{"formula": "non-crystalline AlOF", "case": "reaction Al(CH3)2* + F* + CH4(g) → Al(CH3)3* + HF(g) at a top Al atom (originally bonded to 4 F and 2 O), in a rebuilt form of the surface, 1.39 nm² cell", "xc": "HSE06-D3(BJ)//r²SCAN+rVV10", "remark": "not checked against measurements; a state may be metastable; one site of one small amorphous model", "reaction energy ΔE for taking up the ligand [eV]": 3.75}
{"formula": "gaseous SiMe(OEt)2", "case": "name: diethoxo(methyl)silicon", "xc": "ωB97M-V//ωB97X-D3(BJ)", "Si 3p AO contribution to the excess-electron MO (optimized anion) [%]": 49, "Si 3s AO contribution to the excess-electron MO (optimized anion) [%]": 24, "C 2p AO contribution to the excess-electron MO (optimized anion) [%]": 9, "O 2p AO contribution to the excess-electron MO (optimized anion) [%]": 8, "H 1s AO contribution to the excess-electron MO (optimized anion) [%]": 4, "RMS radius of the excess-electron orbital in the relaxed anion [Å]": 1.9}
{"formula": "amorphous InGaZnO₄ (a-InGaZnO₄)", "case": "O atom (bonded to 3 In and 1 Ga; 3.86 Å from the defect) at an O vacancy (charge +2; the missing O was bonded to 1 In and 3 Zn; nearest metals Zn at 2.0 Å, In at 2.2 Å, Zn at 2.4 Å, Zn at 2.7 Å and Zn at 3.3 Å)", "xc": "r2SCAN", "remark": "not checked against measurements; a learned potential made the glass; includes a lasting rearrangement of the glass; without the cell's charged background, about 0.2 eV higher per unit of positive charge; with the core hole its sign may differ", "initial-state contribution to the O 1s binding energy shift from the average over O atoms in the defect-free film [eV]": -0.07, "initial-state O 1s core-level binding energy shift relative to the same atom in the defect-free structure [eV]": -0.06}
{"formula": "amorphous Al₂O₃ with 7.2 OH per 100 Å² of surface", "case": "reaction O-H* + Hf(NMe2)4 → O-Hf(NMe2)3* + HNMe2 (Hf(NMe2)4 = tetrakis(dimethylamido)hafnium) at a full inhibitor layer of acetylacetone (enol) (bound by Hacac + OH* → C5H7O2* + H2O; 3.6 per nm²), 1.11 nm² cell", "xc": "optB88-vdW//r²SCAN+rVV10", "remark": "not checked against measurements; one patch of a glass that a learned potential made; the slab has a lower form", "energy of the separated products relative to the separated reactants [eV]": 0.04}
{"formula": "BHOH* dissociation into BH* and OH* on Ru(0001)", "xc": "harmonic transition-state theory on RPBE//rev-vdW-DF2", "log10 of the reverse reaction rate per site in s⁻¹ at unit coverages and 300 °C": 6.3}
{"formula": "MoO₂Br₂* dissociation into MoO₂Br* and Br* on the Si-terminated (112) surface of tetragonal MoSi₂ with 12.1 preadsorbed O atoms per nm²", "case": "1.24 nm² cell", "xc": "harmonic transition-state theory on r²SCAN+rVV10//rev-vdW-DF2", "remark": "the same calculation in rev-vdW-DF2 missed its lab check on clean surfaces' barriers; the surface itself rearranges; the layer rearranges into a higher form than its reference, and a lower one may exist; it may split as it lands; the layer has a lower arrangement that the search missed; may include a further rebuilding of the surface", "log10 of the forward rate constant in s⁻¹ at 200 °C": -10.9, "log10 of the forward rate constant in s⁻¹ at 300 °C": -7.2, "log10 of the forward rate constant in s⁻¹ at 400 °C": -4.6}
{"formula": "*Al(CH₃)₂Cl₂ + *Ti(CH₃)Cl₂ → *Ti(CH₃)₂Cl₂ + *Al(CH₃)Cl₂ on Al-terminated Al₃Ti(110)", "xc": "optB88-vdW//rev-vdW-DF2", "remark": "this method puts whole depositions too far uphill", "reaction energy with each species adsorbed separately [eV]": -0.51}
{"formula": "the reaction PtF6* + SiH3* → PtF5* + SiH3F* on Si-terminated PtSi(011) (axes b < a < c)", "xc": "harmonic transition-state theory on r²SCAN+rVV10//rev-vdW-DF2", "remark": "the same calculation in rev-vdW-DF2 missed its lab check on barriers; no saddle, as the path falls straight to the products; further bonds break past the saddle", "base-10 logarithm of the per-site forward rate constant in s⁻¹ at 200 °C and unit coverages": 7.4, "base-10 logarithm of the per-site forward rate constant in s⁻¹ at 300 °C and unit coverages": 8.2, "base-10 logarithm of the per-site forward rate constant in s⁻¹ at 400 °C and unit coverages": 8.7, "log10 of the reverse reaction rate per site in s⁻¹ at unit coverages and 300 °C": -2.0}
{"formula": "gas-phase reaction As(NHMe)3 → As(NHMe)2 + NHMe", "xc": "PBE0-D3(BJ)", "length of the As-N bond to the dissociating ligand before dissociation [Å]": 1.857, "total bond order to the leaving ligand (Wiberg-Mayer analysis)": 0.87, "compliance-based force constant of the bond that breaks [N/m]": 292, "Bader charge of the leaving ligand in the reactant [e]": -0.48, "electronic bond dissociation energy without fragment relaxation [kJ mol⁻¹]": 298}
{"formula": "amorphous oxide of In and Zn in the atomic ratio 1:2", "case": "O atom (bonded to 2 In and 1 Zn; to 3 In and 1 Zn without the defect; 3.21 Å from the defect) at an O vacancy (charge +2; the missing O was bonded to 3 In and 1 Zn; nearest metals In at 2.3 Å, Zn at 2.5 Å, In at 2.7 Å, In at 3.2 Å and In at 3.3 Å)", "xc": "LAK on r²SCAN geometries", "remark": "such values missed their lab check; a learned potential made the glass", "¹⁷O quadrupole coupling constant (C_Q) [MHz]": 4.05}
{"formula": "Ge on P's site in free-standing monolayer phosphorene", "xc": "HSE06", "remark": "not checked against measurements", "formation energy when neutral (from diamond-structure Ge and black P) [eV]": 1.02, "formation energy when neutral (with P from the monolayer itself and the rest from the elements) [eV]": 1.03}
{"formula": "silicon (100) surface (2×1) whose dimers each carry one hydrogen atom and one NH₂ group, with all the groups on the same side of the row", "case": "Mo atom (in Cl2MoO; bonded to O and 2 Cl, and to 2 N of the surface) of reacted MoO2Cl2 (split into Cl2MoO (on N) and O (on Si)), coverage 0.85 per nm²", "xc": "r²SCAN ΔSCF on r²SCAN+rVV10 geometries", "remark": "its lab check passed, but had no case like this; its calibration, in a metal, may not carry over; other products may be lower; less sure, as electrons probably drifted into a level that the hole pulls down; less sure for a transition metal in a compound", "Mo 3d5/2 XPS peak position on a binding-energy scale zeroed at the adsorbate-free surface's vacuum level and calibrated with one measured line [eV]": 233.75}